First-principles data

1. adsorbed SiBr2I2 on ZrSi2(021) (axes c < a < b) with Si termination: rev-vdW-DF2 (remark: this method missed its lab check; some starts fell apart, so it may be short-lived) adsorption energy ΔE_ads (exothermic negative) -0.87 eV, ΔE_f [HBr(g)/SiH4(g)/HI(g)/H2(g) reference] -3.69 eV
2. MoN [Pnma], K_Mo center: r2SCAN meta-GGA (remark: not checked against measurements; the perfect host can distort, which makes this less sure) solution energy of K relative to bulk K and bulk Mo 4.28 eV
3. trimethylchlorosilane (TMCS) adsorbed on clean Nb(110), coverage 0.81 per nm², reacted: split into SiC3H9 (on Nb) and Cl (on Nb), 1 Si-Cl bond opened: vdW-DF2 (remark: the same calculation in r2SCAN+rVV10 missed its lab check; other products may be lower) energy of reactive adsorption from the gas phase, negative for exothermic adsorption -1.72 eV
4. H2 adsorbate on Ru(10-15) predosed with 1.8 dmbd per square nanometre, 1.69 nm² cell, dmbd: 2,3-dimethylbutadiene: r2SCAN+rVV10//rev-vdW-DF2 (remark: the same calculation in rev-vdW-DF2 missed its lab check on clean surfaces; an adsorbed state may be short-lived; it may split as it lands; the clean surface's cell may differ in width) change in adsorption energy relative to the clean surface (positive = weaker binding) 0.06 eV
5. AlN [P63mc], C interstitial at a threading edge dislocation, Burgers vector 1/3⟨11-20⟩, line along [0001], glide plane (1-100), core structure: 4 ring, one defect per 10.0 Å of line: r2SCAN meta-GGA (remark: not checked against measurements) charge transition level ε(+2/+1) at the dislocation core, relative to the bulk VBM 1.89 eV, charge transition level ε(+1/0) at the dislocation core, relative to the bulk VBM 2.07 eV, charge transition level ε(0/-1) at the dislocation core, relative to the bulk VBM 2.29 eV, charge transition level ε(-1/-2) at the dislocation core, relative to the bulk VBM 3.05 eV, (+2/+1) transition level above the bulk valence band maximum for the defect in bulk material 1.46 eV, (+1/0) transition level above the bulk valence band maximum for the defect in bulk material 2.20 eV
6. single Au_ad on TiN(111) + 1 ML F (adlayer at the next N lattice positions), unreacted with the surface: RPBE (remark: the same calculation in r2SCAN+rVV10 missed its lab check; the intact adatom is only metastable; an idealized termination) adatom adsorption energy vs. free atom, sign chosen so that positive means bound 0.06 eV
7. N2O* → NO* + N* on Mo(110) precovered with 4.5 N(CH3)2/nm², supercell area of 1.12 nm²: harmonic transition-state theory on rev-vdW-DF2 (remark: this method missed its lab check on clean surfaces' barriers; an adsorbed state may be short-lived; it may split as it lands; the layer rearranges into a higher form than its reference, and a lower one may exist; no saddle, as the path falls straight to the products) decadic logarithm of the forward rate coefficient in s⁻¹ at 200 °C 11.6, decadic logarithm of the forward rate coefficient in s⁻¹ at 300 °C 12.0, decadic logarithm of the forward rate coefficient in s⁻¹ at 400 °C 12.3
8. α-Al2O3, La_Al–V_O center, charge +1, spin 1/2, about C1 symmetry, nucleus: O with 4 Al at 1.92 to 2.00 Å, 4.25 Å from the atom with the most spin: HSE06 hybrid DFT ¹⁷O HFC principal value A_ii (lowest in magnitude) -14.9 MHz, intermediate-magnitude principal value of the ¹⁷O hyperfine tensor -15.0 MHz, largest-magnitude principal value of the ¹⁷O hyperfine tensor -23.5 MHz, core-polarisation term of the isotropic ¹⁷O HFCC 1.77 MHz